A Ga-on-B substitution (GaB) (8-fold site) in Mn3AlB4 (Pmmm, orthorhombic) (1 of 16 replaced) was studied in PBEsol+DMFT, where its largest persistent d-electron local moment in the paramagnet equals 1.358 Bohr magnetons and its max. d-shell μ_inst equals 2.215 Bohr magnetons.
AlB2-type MnB2 (P6/mmm) was studied in PBEsol+DMFT (remark: not the ground state), where its largest persistent d-electron local moment in the paramagnet equals 1.873 Bohr magnetons and its max. d-shell μ_inst equals 2.539 Bohr magnetons.
Within PBEsol+DMFT, VFe2Pt6 (Fmmm) is found to have a largest persistent d-electron local moment in the paramagnet of 2.366 Bohr magnetons and a max. d-shell μ_inst of 2.691 Bohr magnetons.
Within PBEsol+DMFT, In substituting for Mg in Ca2MgNi4Sb3 (P-4m2) (1 in 4) is found to have a largest persistent d-electron local moment in the paramagnet of 0.099 Bohr magnetons and a max. d-shell μ_inst of 0.942 Bohr magnetons.